DFT results

Compound	System	Theory	Remark	Result
cation-codoped polar orthorhombic ZrO2 containing La (6.25% of cation sites) and Mo (3.12% of cation sites)	no applied stress, one quasirandom Zr29La2MoO64 supercell, single-domain homogeneous reversal, Pbcm-mediated, O crossing from one side of the cation planes to the other	PBEsol	not checked against measurements	switching barrier 123.6 meV per formula unit; energy of the reversed state relative to the start, with the dopants left in place 3.9 meV per formula unit; spontaneous polarization (half the charge switched along c) 67.4 μC/cm²
Sr-doped polar orthorhombic Hf0.5Zr0.5O2 (Pca2₁) with Sr on 6.25% of cation sites and charge-compensating vacancies on 3.12% of O sites	(111) layer under equibiaxial strain of -2%, one Hf15Zr15Sr2O62 special quasi-random cell, domain-wall-free switching through Pbcm with oxygen displaced across the cation layers	LDA	not checked against measurements	switching barrier 119.6 meV per formula unit; energy of the reversed state relative to the start, with the dopants left in place 1.1 meV per formula unit; spontaneous polarization (half the charge switched along c) 63.5 μC/cm²
Ti-alloyed polar Pca2₁ HfO2 with Ti on 6.25% of cation sites	(111) film, εxx = εyy = -2%, single SQS cell (Hf30Ti2O64), lowest unconstrained switching pathway found, 32 f.u. switched	r²SCAN	not checked against measurements	switching barrier 28.6 meV per formula unit
wurtzite polymorph of Al0.75Sc0.25N with P substituting for 4.17 of every 100 anions	stress-free, one Al36Sc12P2N46 SQS, homogeneous ferroelectric reversal along the path through the layered-hexagonal nonpolar reference	LDA	not checked against measurements	switching barrier 144.1 meV per formula unit; energy of the reversed state relative to the start, with the dopants left in place 33.6 meV per formula unit; spontaneous polarization (half the charge switched along c) 112.0 μC/cm²
polar orthorhombic (Pca21) ZrO2 with Ba on 6.25% of the cation sites and compensating vacancies on 3.12% of the O sites	(111) film at +2% biaxial strain, one quasi-random Zr30Ba2O62 cell, lowest unconstrained path found for polarization reversal in 32 formula units	HSE06 on r²SCAN+rVV10 geometries	not checked against measurements; the polar phase is strongly distorted	switching barrier 51.6 meV per formula unit
Mg/Hf co-substituted wurtzite-type AlN with cation fractions x_Mg = 12.5% and x_Hf = 12.5% and the dopants segregated into completely filled [0001] columns	σ = 0, Al36Mg6Hf6N48 cell, uniform +P → layered hexagonal → −P switching	LDA	not checked against measurements	switching barrier 109.8 meV per formula unit; energy of the reversed state relative to the start, with the dopants left in place 4.5 meV per formula unit; spontaneous polarization (half the charge switched along c) 115.6 μC/cm²
Pr-doped polar orthorhombic ZrO2 (Pca2₁) with Pr on 6.25% of cation sites and charge-compensating vacancies on 1.56% of O sites	zero stress, single Zr30Pr2O63 SQS, homogeneous polarization switching via the tetragonal phase	HSE06 on r²SCAN+rVV10 geometries	not checked against measurements	switching barrier 40.5 meV per formula unit
polar orthorhombic (Pca21) ZrO2 with uncompensated vacancies on 1.56% of the O sites	(001) film at 0% biaxial strain, Zr32O63 cell, uniform polarization reversal with oxygen crossing the cation planes, through Pbcm	LDA	not checked against measurements	switching barrier 118.9 meV per formula unit; energy of the reversed state relative to the start, with the dopants left in place 0.1 meV per formula unit; spontaneous polarization (half the charge switched along c) 64.9 μC/cm²